Computed values

crystal  symmetry  system  theory  E_surf [J/m²]  expt.
La2Pd6Sn  P-3m1  (10-11)-oriented surface, 3.9 Å film  PET-OMAD-S (machine-learned potential)  1.21  -
stishovite (SiO2)  P42/mnm  (110)-oriented surface, 8.9 Å film  DFT-LDA  1.73  SiO2 (phase not stated): mean surface energy = 0.287 J/m² (surface free energy in vacuo)